Computed values

Y<sub>5</sub>Ge<sub>3</sub> (0001) in P6<sub>3</sub>/mcm by the study of a molecule's splitting in DFT (r²SCAN, on a path from the gas that only a learned potential relaxed) (remark: on (0001)) → energy barrier for dissociating gaseous H<sub>2</sub> on the surface (r²SCAN) 0 eV
Pd<sub>2</sub>Ta<sub>5</sub>Mo<sub>2</sub>N<sub>6</sub> (0001) in R3m by r²SCAN (remark: on (0001), with the saddle 0.12 eV below the gas) → energy barrier for dissociating gaseous H<sub>2</sub> on the surface (r²SCAN) 0 eV
Na3Mg2SbO6 in C2/m, (131) surface by r²SCAN (remark: on (131), nearest to O) → energy barrier for dissociating gaseous H<sub>2</sub> on the surface (r²SCAN) 0.28 eV, r2SCAN H<sub>2</sub>* dissociation barrier 0.35 eV, transition-state energy E<sub>TS</sub> for dissociative adsorption of H<sub>2</sub> (r²SCAN) 0.28 eV
Sr7Nb2O12 in P2/c, (010) surface by r²SCAN (remark: on (010)) → energy barrier for dissociating gaseous H<sub>2</sub> on the surface (r²SCAN) 0 eV
LaSb3Se6 in P21/m, (10-1) surface by r²SCAN (remark: on (10−1), next to Sb and Se) → energy barrier for dissociating gaseous H<sub>2</sub> on the surface (r²SCAN) 1.09 eV, dissociative chemisorption energy of H<sub>2</sub> with fragments on neighbouring sites at the r²SCAN level 0.89 eV, transition-state energy E<sub>TS</sub> for dissociative adsorption of H<sub>2</sub> (r²SCAN) 1.09 eV
Pt<sub>3</sub>Cu<sub>6</sub>Ge (151) in Cmmm by the study of a molecule's splitting in DFT (r²SCAN, on a path from the gas that only a learned potential relaxed) (remark: on (151)) → energy barrier for dissociating gaseous H<sub>2</sub> on the surface (r²SCAN) 0 eV
LiIrAl2 in Fm-3m, (111) surface by r²SCAN (remark: on (111), next to Al and Ir) → energy barrier for dissociating gaseous H<sub>2</sub> on the surface (r²SCAN) 0.47 eV, r2SCAN H<sub>2</sub>* dissociation barrier 0.55 eV, transition-state energy E<sub>TS</sub> for dissociative adsorption of H<sub>2</sub> (r²SCAN) 0.47 eV
BaMo<sub>6</sub>O<sub>12</sub> (0001) in R-3 by r²SCAN (remark: on (0001), next to Mo) → energy barrier for dissociating gaseous H<sub>2</sub> on the surface (r²SCAN) 0.51 eV, r2SCAN H<sub>2</sub>* dissociation barrier 0.60 eV, transition-state energy E<sub>TS</sub> for dissociative adsorption of H<sub>2</sub> (r²SCAN) 0.51 eV
CeSnGe in Cmcm, (111) surface by r²SCAN (remark: on (111), next to Ce and Ge) → energy barrier for dissociating gaseous H<sub>2</sub> on the surface (r²SCAN) 0.54 eV, r2SCAN H<sub>2</sub>* dissociation barrier 0.71 eV, transition-state energy E<sub>TS</sub> for dissociative adsorption of H<sub>2</sub> (r²SCAN) 0.54 eV, dissociative chemisorption energy of H<sub>2</sub> with fragments on neighbouring sites at the r²SCAN level 0.52 eV
LiRhCdSn (110) in F-43m by r²SCAN (remark: on (110), nearest to Rh) → energy barrier for dissociating gaseous H<sub>2</sub> on the surface (r²SCAN) 0.11 eV
MgPtTe (110) in F-43m by r²SCAN (remark: on (110), nearest to Pt) → energy barrier for dissociating gaseous H<sub>2</sub> on the surface (r²SCAN) 0.08 eV, transition-state energy E<sub>TS</sub> for dissociative adsorption of H<sub>2</sub> (r²SCAN) 0.08 eV
Nb<sub>6</sub>As<sub>2</sub>S<sub>7</sub> (0001) in P-62m by r²SCAN (remark: on (0001), nearest to As and S) → energy barrier for dissociating gaseous H<sub>2</sub> on the surface (r²SCAN) 1.3 eV, transition-state energy E<sub>TS</sub> for dissociative adsorption of H<sub>2</sub> (r²SCAN) 1.30 eV, dissociative chemisorption energy of H<sub>2</sub> with fragments on neighbouring sites at the r²SCAN level 0.51 eV
Hf<sub>4</sub>In<sub>2</sub>C<sub>3</sub> (0001) in P-3m1 by r²SCAN (remark: on (0001), next to In) → energy barrier for dissociating gaseous H<sub>2</sub> on the surface (r²SCAN) 1.09 eV, transition-state energy E<sub>TS</sub> for dissociative adsorption of H<sub>2</sub> (r²SCAN) 1.09 eV, dissociative chemisorption energy of H<sub>2</sub> with fragments on neighbouring sites at the r²SCAN level 0.26 eV
MoRe<sub>2</sub>As<sub>7</sub> (112) in I4/mmm by the study of a molecule's splitting in DFT (r²SCAN, on a path from the gas that only a learned potential relaxed) (remark: on (112)) → energy barrier for dissociating gaseous H<sub>2</sub> on the surface (r²SCAN) 0 eV
OsSbTe (100) in P2<sub>1</sub>/c by the study of a molecule's splitting in DFT (r²SCAN, on a path from the gas that only a learned potential relaxed) (remark: on (100)) → energy barrier for dissociating gaseous H<sub>2</sub> on the surface (r²SCAN) 0 eV
Ta<sub>12</sub>Nb<sub>3</sub>Hg<sub>3</sub>N<sub>7</sub> (0001) in P-31m by r²SCAN (remark: on (0001), next to Hg) → energy barrier for dissociating gaseous H<sub>2</sub> on the surface (r²SCAN) 1.23 eV, transition-state energy E<sub>TS</sub> for dissociative adsorption of H<sub>2</sub> (r²SCAN) 1.23 eV, dissociative chemisorption energy of H<sub>2</sub> with fragments on neighbouring sites at the r²SCAN level 0.71 eV
ZnMn<sub>3</sub>Al<sub>8</sub>O<sub>16</sub> (001) in P-4m2 by r²SCAN (remark: on (001), next to Al and O) → energy barrier for dissociating gaseous H<sub>2</sub> on the surface (r²SCAN) 0.81 eV, transition-state energy E<sub>TS</sub> for dissociative adsorption of H<sub>2</sub> (r²SCAN) 0.81 eV
Nb5P4 in I4/m, (110) surface by r²SCAN (remark: on (110), next to Nb) → energy barrier for dissociating gaseous H<sub>2</sub> on the surface (r²SCAN) 0.3 eV, r2SCAN H<sub>2</sub>* dissociation barrier 0.58 eV, transition-state energy E<sub>TS</sub> for dissociative adsorption of H<sub>2</sub> (r²SCAN) 0.30 eV, dissociative chemisorption energy of H<sub>2</sub> with fragments on neighbouring sites at the r²SCAN level 0.14 eV
MnCo<sub>2</sub>Al<sub>4</sub> (0001) in R-3m by r²SCAN (remark: on (0001), next to Al) → energy barrier for dissociating gaseous H<sub>2</sub> on the surface (r²SCAN) 0.26 eV, transition-state energy E<sub>TS</sub> for dissociative adsorption of H<sub>2</sub> (r²SCAN) 0.26 eV
monoclinic molybdenum dioxide (010) by r²SCAN (remark: on (010), nearest to Mo and O) → energy barrier for dissociating gaseous H<sub>2</sub> on the surface (r²SCAN) 0.46 eV, r2SCAN H<sub>2</sub>* dissociation barrier 0.75 eV, transition-state energy E<sub>TS</sub> for dissociative adsorption of H<sub>2</sub> (r²SCAN) 0.46 eV, dissociative chemisorption energy of H<sub>2</sub> with fragments on neighbouring sites at the r²SCAN level -0.06 eV
Hf<sub>2</sub>In<sub>2</sub>C (0001) in P6<sub>3</sub>/mmc by r²SCAN (remark: on (0001), next to In) → energy barrier for dissociating gaseous H<sub>2</sub> on the surface (r²SCAN) 1.18 eV, transition-state energy E<sub>TS</sub> for dissociative adsorption of H<sub>2</sub> (r²SCAN) 1.18 eV, dissociative chemisorption energy of H<sub>2</sub> with fragments on neighbouring sites at the r²SCAN level 0.40 eV
CoSbSe in Pmn21, (110) surface by r²SCAN (remark: on (110), next to Co and Sb) → energy barrier for dissociating gaseous H<sub>2</sub> on the surface (r²SCAN) 0.25 eV, r2SCAN H<sub>2</sub>* dissociation barrier 0.64 eV, transition-state energy E<sub>TS</sub> for dissociative adsorption of H<sub>2</sub> (r²SCAN) 0.25 eV, dissociative chemisorption energy of H<sub>2</sub> with fragments on neighbouring sites at the r²SCAN level 0.15 eV
Sc<sub>7</sub>AlO<sub>12</sub> (21-34) in R-3 by r²SCAN (remark: on (21−34), next to O and Sc) → energy barrier for dissociating gaseous H<sub>2</sub> on the surface (r²SCAN) 0.32 eV, r2SCAN H<sub>2</sub>* dissociation barrier 0.47 eV, transition-state energy E<sub>TS</sub> for dissociative adsorption of H<sub>2</sub> (r²SCAN) 0.32 eV, dissociative chemisorption energy of H<sub>2</sub> with fragments on neighbouring sites at the r²SCAN level -0.17 eV
Ba<sub>12</sub>In<sub>3</sub>O<sub>4</sub> (110) in Im-3 by r²SCAN (remark: on the first side of (110), with the saddle 0.06 eV below the gas) → energy barrier for dissociating gaseous H<sub>2</sub> on the surface (r²SCAN) 0 eV